Simulation summary

[LDA] SmPd2Ga2 (space group I4/mmm), +2% biaxial strain in the (110) plane, other dimensions held: density of states within about 0.2 eV of the Fermi energy = 2.473 states/eV per atom, spin polarization P close to the Fermi level = 78.06 %, largest atomic spin magnetic moment = 5.472 μB, strain-induced change in total energy = 9.864 meV per atom, mean in-plane stress (negative in compression) = 4.197 GPa
[HSE06@PBE] Zr3Cl4F2, sheet: computed smallest valence-to-conduction band gap at the same k-point = 1.960 eV